Computed values

Within RPBE, a (101) slab of SrPdBi2 [P4/nmm, #129] (remark: on (101), next to Pd) is found to have a dissociative adsorption barrier of gas-phase H2 (RPBE) of 0.73 eV and a RPBE energy of the H2 dissociation transition state relative to the gas-phase molecule and clean surface of 0.73 eV.
Within RPBE, a (131) slab of Y5HfN6 [C2/m, #12] (remark: on (131), next to N and Y) is found to have a dissociative adsorption barrier of gas-phase H2 (RPBE) of 0.497 eV, a RPBE energy of the H2 dissociation transition state relative to the gas-phase molecule and clean surface of 0.50 eV and a RPBE dissociative adsorption energy of H2 (adjacent fragments) of 0.16 eV.
A (001) slab of TaPdPt2 [Pmmn, #59] was studied in RPBE (remark: on (001), next to Ta), where its dissociative adsorption barrier of gas-phase H2 (RPBE) equals 0.29 eV and its RPBE energy of the H2 dissociation transition state relative to the gas-phase molecule and clean surface equals 0.29 eV.
Within RPBE, a (20-1) slab of MoGeAs [C2/m, #12] (remark: on (20−1), next to Ge) is found to have a dissociative adsorption barrier of gas-phase H2 (RPBE) of 0.568 eV, a RPBE energy of the H2 dissociation transition state relative to the gas-phase molecule and clean surface of 0.57 eV and a RPBE dissociative adsorption energy of H2 (adjacent fragments) of -0.42 eV.
The (100) surface of Co3S4 [Fd-3m] was studied in RPBE (remark: on (100), next to Co and S), where its dissociative adsorption barrier of gas-phase H2 (RPBE) equals 0.94 eV, its RPBE energy of the H2 dissociation transition state relative to the gas-phase molecule and clean surface equals 0.94 eV and its RPBE dissociative adsorption energy of H2 (adjacent fragments) equals 0.51 eV.
A (10-1) slab of TiMoS3 [P21/m, #11] was studied in RPBE (remark: on (10−1), nearest to S), where its dissociative adsorption barrier of gas-phase H2 (RPBE) equals 1.76 eV.
Within RPBE, a (111) slab of Co4ZnGa11 [P2/m, #10] (remark: on the CoGa2 side of (111), nearest to Co) is found to have a dissociative adsorption barrier of gas-phase H2 (RPBE) of 0.103 eV.
Within RPBE, the (010) surface of FeRh6Ga5 [Cmmm] (remark: on (010), nearest to Rh) is found to have a dissociative adsorption barrier of gas-phase H2 (RPBE) of 0.15 eV.
Within RPBE, a (130) slab of ThAl4C4 [I4/m, #87] (remark: on (130), next to C and Th) is found to have a dissociative adsorption barrier of gas-phase H2 (RPBE) of 0.347 eV, a RPBE energy of the H2 dissociation transition state relative to the gas-phase molecule and clean surface of 0.35 eV and a RPBE dissociative adsorption energy of H2 (adjacent fragments) of -0.50 eV.
Within RPBE, a (117) slab of one-dimensional long-period superstructure PdCu3 [P4/mmm, #123] (remark: on (117), next to Pd) is found to have a dissociative adsorption barrier of gas-phase H2 (RPBE) of 0.34 eV and a RPBE energy of the H2 dissociation transition state relative to the gas-phase molecule and clean surface of 0.34 eV.
Within RPBE, the (11-20) surface of ferroelectric LiTaO3 [R3c] (remark: on (11−20), next to O and Ta) is found to have a dissociative adsorption barrier of gas-phase H2 (RPBE) of 0.39 eV and a RPBE energy of the H2 dissociation transition state relative to the gas-phase molecule and clean surface of 0.39 eV.
A (100) slab of SrIr4B4 [P42/n, #86] was studied in RPBE (remark: on (100), nearest to Ir), where its dissociative adsorption barrier of gas-phase H2 (RPBE) equals 0.27 eV and its RPBE energy of the H2 dissociation transition state relative to the gas-phase molecule and clean surface equals 0.27 eV.
Within RPBE, the (110) surface of Na2Bi [Immm] (remark: on (110), next to Bi and Na) is found to have a dissociative adsorption barrier of gas-phase H2 (RPBE) of 1.45 eV, a RPBE energy of the H2 dissociation transition state relative to the gas-phase molecule and clean surface of 1.45 eV and a RPBE dissociative adsorption energy of H2 (adjacent fragments) of 1.14 eV.
Within RPBE, a (001) slab of Sr3Al2Si2 [Immm, #71] (remark: on (001), next to Si and Sr) is found to have a dissociative adsorption barrier of gas-phase H2 (RPBE) of 0.39 eV, a RPBE energy of the H2 dissociation transition state relative to the gas-phase molecule and clean surface of 0.39 eV and a RPBE dissociative adsorption energy of H2 (adjacent fragments) of 0.03 eV.
Within RPBE, a (010) slab of Cu2CdGeTeSe3 [Cm, #8] (remark: on (010), next to Cu) is found to have a dissociative adsorption barrier of gas-phase H2 (RPBE) of 1.011 eV and a RPBE energy of the H2 dissociation transition state relative to the gas-phase molecule and clean surface of 1.01 eV.
Within RPBE, a (001) slab of Ta4N5 [I4/m, #87] (remark: on (001), next to N and Ta) is found to have a dissociative adsorption barrier of gas-phase H2 (RPBE) of 0.66 eV and a RPBE energy of the H2 dissociation transition state relative to the gas-phase molecule and clean surface of 0.66 eV.
Within RPBE, a (001) slab of Sc9As5O5 [P4/n, #85] (remark: on the O side of (001), next to Sc) is found to have a dissociative adsorption barrier of gas-phase H2 (RPBE) of 0.652 eV, a RPBE energy of the H2 dissociation transition state relative to the gas-phase molecule and clean surface of 0.65 eV and a RPBE dissociative adsorption energy of H2 (adjacent fragments) of -0.44 eV.
Within RPBE, the (10-11) surface of Ni4Sb3Te5 [R3] (remark: on the Te side of (10−11), next to Ni) is found to have a dissociative adsorption barrier of gas-phase H2 (RPBE) of 0.925 eV and a RPBE energy of the H2 dissociation transition state relative to the gas-phase molecule and clean surface of 0.93 eV.
A (021) slab of zirconium digermanide [Cmcm, #63] was studied in RPBE (remark: on (021), next to Ge and Zr), where its dissociative adsorption barrier of gas-phase H2 (RPBE) equals 0.54 eV, its RPBE energy of the H2 dissociation transition state relative to the gas-phase molecule and clean surface equals 0.54 eV and its RPBE dissociative adsorption energy of H2 (adjacent fragments) equals 0.11 eV.
A (100) slab of rock-salt scandium mononitride was studied in RPBE (remark: on (100), next to N and Sc), where its dissociative adsorption barrier of gas-phase H2 (RPBE) equals 0.732 eV, its RPBE energy of the H2 dissociation transition state relative to the gas-phase molecule and clean surface equals 0.73 eV and its RPBE dissociative adsorption energy of H2 (adjacent fragments) equals 0.62 eV.
A (0001) slab of ZrAl8C7 [R-3m, #166] was studied in RPBE (remark: on the second side of (0001), next to Al and C), where its dissociative adsorption barrier of gas-phase H2 (RPBE) equals 0.972 eV, its RPBE energy of the H2 dissociation transition state relative to the gas-phase molecule and clean surface equals 0.97 eV and its RPBE dissociative adsorption energy of H2 (adjacent fragments) equals 0.48 eV.
Within RPBE, a (001) slab of Pt9Zn2Sb [P4/mmm, #123] (remark: on (001), nearest to Pt) is found to have a dissociative adsorption barrier of gas-phase H2 (RPBE) of 0.09 eV and a RPBE energy of the H2 dissociation transition state relative to the gas-phase molecule and clean surface of 0.09 eV.
Within RPBE, a (100) slab of SrMg4Pd2 [P42/mnm, #136] (remark: on (100), next to Pd and Sr) is found to have a dissociative adsorption barrier of gas-phase H2 (RPBE) of 0.48 eV and a RPBE energy of the H2 dissociation transition state relative to the gas-phase molecule and clean surface of 0.48 eV.
Within RPBE, a (001) slab of Mg3Ag2 [I4/mmm, #139] (remark: on (001), next to Mg) is found to have a dissociative adsorption barrier of gas-phase H2 (RPBE) of 1.18 eV, a RPBE energy of the H2 dissociation transition state relative to the gas-phase molecule and clean surface of 1.18 eV and a RPBE dissociative adsorption energy of H2 (adjacent fragments) of 0.18 eV.